Formula, Symmetry, System, Method, Remark, Specific surface energy [J m⁻²]
In₃SbSe₃, Pm, (001) slab, r2SCAN+rVV10, may be polar, 0.46
Mn3N4, Pnma, (121) surface, DFT (r2SCAN), -, 1.61
V₄Ti₅C₆, C2/m, (001) slab, DFT (r2SCAN), -, 2.34
Na₂SbOF₅, Pmn2₁, (011) slab, r2SCAN+rVV10, -, 0.38
MgLiOF, P4/nmm, (001) slab, DFT (r2SCAN), -, 0.45
Os₂GeSi₂, Pbcn, (111) slab, DFT (PBEsol), -, 2.27
Fe5SiB2, I4/mcm, (110) surface, DFT (r2SCAN), -, 2.43
Ag₃Br₄, R3̄m, (112̄0) slab, r2SCAN+rVV10, -, 0.31
In₄Mg₃, I4/mmm, (105) slab, r2SCAN+rVV10, perhaps lowered by a distortion, 0.61
CuSbTe, Pnma, (011) slab, DFT (r2SCAN), -, 0.38
Cr₂Ta, Fd3̄m, "(211) slab, without spin polarization", DFT (r2SCAN), -, 3.64
In₂BeBa₂Se₆, Cc, (201) slab, r2SCAN+rVV10, -, 0.39
LuHf2ZrN5, Cmc21, (130) surface, DFT (r2SCAN), -, 1.66
Hf₅Y₄N₁₀, P2/m, (211) slab, DFT (r2SCAN), -, 1.28
Bi12PdTa2WO28, P1, (011) surface, DFT (r2SCAN), perhaps lowered by a distortion, 0.64
Hf₃GeB₄, P6̄m2, (101̄3) slab, DFT (PBEsol), -, 2.73
palladium(IV) fluoride, Fdd2, (101) slab, r2SCAN+rVV10, may be polar, 0.56
NdCsTe₂, R3̄m, (101̄7) slab, r2SCAN+rVV10, -, 0.40
ReWB₄, Pmma, (013) slab, DFT (r2SCAN), -, 3.69
InLiI₂, I4̄2d, (310) slab, r2SCAN+rVV10, perhaps lowered by a distortion, 0.19
Mg3Al14O24, P-3m1, (01-12) surface, DFT (r2SCAN), may be polar, 1.64
CaPd3N, Pm-3m, (111) surface, DFT (r2SCAN), -, 0.95
ZnCeAsN, P4/nmm, (102) slab, r2SCAN+rVV10, -, 0.93
TaNaN₂, R3̄m, (101̄4) slab, r2SCAN+rVV10, -, 1.13
V₁₂PtMg₅O₃₆, C2/m, (201̄) slab, DFT (r2SCAN), -, 0.72
CaAs₂O₆, P3̄1m, (21̄1̄2) slab, DFT (r2SCAN), -, 0.98
Zr8O2N7, P-3m1, (0001) surface, DFT (r2SCAN), -, 0.13
GaRu₂Sc, Fm3̄m, (210) slab, DFT (r2SCAN), -, 1.83
SnZrK₂Te₄, P2/c, (101̄) slab, r2SCAN+rVV10, -, 0.30
Zr2GaSi3, Amm2, (111) surface, DFT (r2SCAN), -, 1.47
LaSc3O5, Cmcm, (132) surface, DFT (r2SCAN), -, 0.99
LaSc4O6, Cmcm, (013) surface, DFT (r2SCAN), -, 1.05